First-principles data

Task: estimate the DFT-r2SCAN result for a Zn atom (bonded to 5 O; to 4 O without the defect; 3.79 Å from the defect) at an O vacancy (charge +2; the missing O was bonded to 1 In, 2 Ga and 1 Zn; nearest metals Ga at 1.9 Å, Ga at 2.0 Å, Zn at 2.1 Å, In at 2.5 Å and Zn at 3.7 Å) in low-density amorphous InGaZnO4 (5.24 g/cm³) (remark: such values missed their lab check; a learned potential made the glass; includes a lasting rearrangement of the glass).
Answer: quadrupole coupling C_Q of ⁶⁷Zn -27.5 MHz and field-gradient asymmetry η 0.25

Q: What does r²SCAN+rVV10 give for the band of the Si-H stretch of SiH bonded to Si (one mode per cell) at the reacting site after the step Si2H5* → SiH* + SiH4(g) (at two bonded surface atoms (Si-Si2H5 and Si-H)) on otherwise hydrogen-covered silicon (110) face (cell area 1.3 nm²) (remark: the product may have lower forms)?
A: The mean length of the stretching bonds is 1.510 Å and the Cartesian force constant between the bond's two atoms (along the bond) is 14.9 eV/Å².

Task: estimate the DFT-r2SCAN result for an O vacancy in amorphous In-Zn oxide (In:Zn = 1:1) (162-atom sample no. 7) (remark: a learned potential made the glass; not checked against measurements; corrected for the glass's own relaxation).
Answer: long-range migration barrier from the deepest site (charge +2) 1.30 eV

Task: estimate the B2GP-PLYP-D3(BJ)//ωB97X-D3(BJ) result for the gas-phase dissociation Mg(NEt2)(OH) → Mg(NEt2) + OH (remark: not checked against measurements).
Answer: bond dissociation energy at 0 K 4.71 eV

Q: What does r²SCAN+rVV10 give for a free-standing (111) film of 3 cation layers cut from polar orthorhombic (Pca21) Hf0.5Zr0.5O2 (polar axis c, Hf and Zr in alternate planes, in-plane lattice relaxed, with areas as cut, bare) (remark: not checked against measurements)?
A: The polar displacement in the film's middle as a share of the bulk's (along the bulk's direction) is 69 %, the polar displacement of the cations relative to the anions in the film's middle (in-plane magnitude) is 0.197 Å and the polar displacement of the cations relative to the anions in the film's middle (toward the positive face) is 0.065 Å.

Q: What does r²SCAN+rVV10 give for rock-salt AlN doped with 8.33 at.% Nd (cation basis) (zero external stress, random alloy modelled by one Al44Nd4N48 SQS)?
A: The effective coordination number of Al is 5.3, the mean bond length of Al is 2.014 Å, the effective coordination number of Nd is 6.2, the mean bond length of Nd is 2.373 Å, the effective coordination number of N is 5.0 and the mean bond length of N is 2.020 Å.

Q: What does harmonic transition-state theory on r²SCAN+rVV10//rev-vdW-DF2 give for Zn–F bond cleavage in adsorbed ZnF on Mo(110), leaving Zn* and F* (remark: the same calculation in rev-vdW-DF2 missed its lab check on barriers; the saddle is mainly another motion than the bond's breaking)?
A: The log10 of the forward rate constant in s⁻¹ (200 °C) is 11.9, the log10 of the forward rate constant in s⁻¹ (300 °C) is 12.0, the log10 of the forward rate constant in s⁻¹ (400 °C) is 12.1 and the log10 of the backward rate constant in s⁻¹ (300 °C, per site at unit coverages) is 9.0.

Task: estimate the RPBE//rev-vdW-DF2 result for NH2* on Rh(111) (surface cell area 1.01 nm²).
Answer: mean formation energy per adsorbate (1.0 per nm², against NH3(g) and H2(g)) 0.08 eV, mean formation energy per adsorbate (4.0 per nm², against NH3(g) and H2(g)) 0.16 eV, mean formation energy per adsorbate (6.0 per nm², against NH3(g) and H2(g)) 0.24 eV, mean formation energy per adsorbate (7.9 per nm², against NH3(g) and H2(g)) 0.30 eV and mean formation energy per adsorbate (11.9 per nm², against NH3(g) and H2(g)) 0.71 eV

Task: estimate the DFT-r2SCAN result for the coherent twin boundary on (111) in InAs (F-43m) (a rotation twin, under 2% tensile biaxial strain in the plane) (remark: not checked against measurements).
Answer: fault energy 18.3 mJ/m²

Task: estimate the DFT-r2SCAN result for an unsupported nanowire of diameter 1.64 nm with its axis along [100], made of CoSi2 (cobalt disilicide) (Fm-3m, no. 225) (90 atoms per unit cell, composition Co30Si60, T = 300 K, transport along the wire axis) (remark: not checked against measurements; partly reconstructed from the ideal cut; the k-mesh may miscount a channel).
Answer: ballistic conductance (Fermi level shifted by -0.2 eV) 10.6 G₀, ballistic conductance (Fermi level shifted by -0.1 eV) 9.03 G₀, ballistic conductance (Fermi level shifted by +0.1 eV) 9.09 G₀ and ballistic conductance (Fermi level shifted by +0.2 eV) 7.05 G₀

Task: estimate the B3LYP-D4/C-PCM result for the second intermediate in the aqueous oxidation of the Ge-Si bond of GeH(SiH3)F-SiH3 (a cluster model of SiGe) by H2O2 (3 further explicit waters, etchant at 1 mol/L, multistep oxidation; at this point: with the bond broken and nothing in its place).
Answer: Ge-Si distance (bond to the leaving group) 4.859 Å

Q: What does DFT-HSE06 give for Mo at an interstitial site in m-hafnium oxide (spin state with total moment 1 μB for defect charge +5 and 2 μB for defect charge +4) (remark: the spin is unsure; an unsure charge correction; such energies were too low in their lab check)?
A: The vertical emission energy if radiative (electron capture at charge +5) is 3.44 eV and the vertical photoionization energy (electron release from charge +4) is 5.36 eV.